DFT results

α-cristobalite SiO2(101) with 4.9 Q3 silanols (single Si-OH) per nm², reaction O-Ti(C5Me5)(OMe)2* + O3 → O-Ti(OMe)2(C5Me5O3)* (oxidant's insertion; following O-H* + Ti(C5Me5)(OMe)3 → O-Ti(C5Me5)(OMe)2* + MeOH; the grafted Ti is bonded to one O of the surface), 1.63 nm² slab cell by rev-vdW-DF2//r²SCAN+rVV10 (remark: not checked against measurements; its electronic state is in doubt; one determinant describes ozone poorly) => forward reaction barrier from the adsorbed state 0.40 eV, ΔE‡ measured from the infinitely separated reactants -0.02 eV, barrier for the reverse reaction 0.71 eV
β-Si3N4(0001) with 6.0 NH2 and 6.0 NH per nm², reaction N-H* + N-Ta(NMe2)4* → (N)2Ta(NMe2)3* + HNMe2 (later ligand exchange; following N-H* + Ta(NMe2)5 → N-Ta(NMe2)4* + HNMe2; the grafted Ta is bonded to one NH of the surface), 1.50 nm² cell by HSE06-D3(BJ)//r²SCAN+rVV10 with a ωB97M-V cluster correction (remark: r2SCAN+rVV10 missed its lab check on barriers; may be largely strain) => activation energy 1.64 eV, E(TS) − E(adsorbed products) 1.00 eV
Si(100)-(2×1):H, one H per surface dimer atom, reaction Si-H* + SbCl3 → Si-SbCl2* + HCl (ligand exchange on a hydrogen-ended surface), 1.18 nm² slab cell by RPBE//r²SCAN+rVV10 (remark: not checked against measurements; a lower path may exist) => forward reaction barrier from the adsorbed state 1.73 eV, ΔE‡ measured from the infinitely separated reactants 2.03 eV, reverse activation barrier measured from the adsorbed final state 1.16 eV, maximum uphill energy along the full pathway through desorption, from any state to any later one 2.03 eV
AlN(0001) with 75 % F coverage relative to top-layer Al, ligand transfer F* + Hacac → acac* + HF, which hands acac to a top Al atom (originally bonded to 3 N and 3 F), lateral cell area of 1.33 nm² by r²SCAN+rVV10 (remark: this method missed its lab check on barriers; a bond has opened before the start, over an unknown barrier; the barrier may be largely the molecule's release from another site; the polar slab has an unscreened field) => intrinsic barrier from the adsorbed state 0.53 eV, relative energy of the transition state, with the separated reactants as zero -3.30 eV, reverse reaction barrier with the products still adsorbed 0.43 eV